4H-SiC, defect pair of a native C interstitial and P replacing C, 4H, q = -1, C1 defect symmetry by PBEsol at r²SCAN's lattice -> length of the defect's C-C bond 1.455 Å
the aqueous cleavage of the Si-O bond of Si(OSi(OH)3)2F-OSi(OH)3 (a cluster model of SiO2) by OH⁻, 3 further explicit waters, etchant at 1 mol/L, associative path by r²SCAN-D4/SMD//B3LYP-D4 (remark: this method missed its lab check) -> reactant-complex free energy at 25 °C, referenced to the free reactants -62.1 kJ/mol, first transition-state free energy with respect to infinitely separated reactants (silicon–oxygen bond formation and hydrogen transfer, 25 °C) -4.1 kJ/mol, free energy of the adduct intermediate relative to the isolated reactants at 25 °C -39.5 kJ/mol, ΔG of TS2 vs. separated reactants (Si–O cleavage, 25 °C) -15.7 kJ/mol, relative free energy of the product complex (PC) at 25 °C, with the sum of the isolated reactants set to zero -55.3 kJ/mol
gas-phase dissociative ionization e⁻ + ZrCpCl → ZrCl⁺ + Cp + 2 e⁻ by ωB97M-V//ωB97X-D3(BJ) (remark: not checked against measurements) -> reaction threshold energy from thermochemistry at 0 K 11.50 eV
F-terminated Si0.5Ge0.5(100)-(2×1) with one F per dimer atom, etch step (*Ge)2(*GeF)SiF + H(g) → (*Ge)(*GeF)SiHF + *Ge• (H• breaking the Si-Ge back bond, from the Si side), at a site with one Si that starts bonded to F at 1.59, Ge at 2.38, Ge at 2.38 and Ge at 2.46 Å, whose 2.38 Å bond breaks, 1.22 nm² cell by HSE06-D3(BJ)//r²SCAN+rVV10 (remark: not checked against measurements; one random arrangement of the alloy) -> energy of the product state with respect to the non-interacting reactants -1.20 eV, product energy relative to the separated reactants at the best site found -1.25 eV